{"formula": "aluminum at the coincidence-lattice interface between Ru(0001) and the N-terminated (0001) face of WC-type TaN", "case": "site of lowest segregation energy, one solute atom per 1.01 nm², near-coincidence match of 16:13 surface cells, in-plane rotation 13.9°, misfit accommodated by straining TaN 2.2% and 2.2%", "xc": "r2SCAN", "remark": "an idealized interface, with no sites tried inside the TaN", "minimum Al-N distance from the solute [angstrom]": 2.01, "minimum Al-Ru distance from the solute [angstrom]": 2.66, "Bader charge of the aluminum solute [e]": 2.12, "Hirshfeld magnetic moment of the Al solute [μ_B]": 0.00, "Voronoi cell volume of the Al solute [Å^3]": 12.7}